First-principles data

When a substitutional Zn impurity at the Ti site (Zn_{Ti}) in anatase titania (I41/amd, #141) (charge -1, spin 1/2, about C2v symmetry, nucleus: Ti with 6 O at 1.84 to 2.07 Å, 2.07 Å from the atom with the most spin, mean of 2 alike) is calculated with PBEsol on HSE06 geometries (remark: this charge is never the stable one), the ⁴⁷Ti isotropic hyperfine coupling constant is 2.74 MHz, the ⁴⁷Ti anisotropic hyperfine coupling b (A∥ = a + 2b) is -0.14 MHz, the nuclear quadrupole coupling constant CQ of ⁴⁷Ti is 15.7 MHz and the spin-up minus spin-down electron count in the atom's Voronoi cell is -0.022 electrons.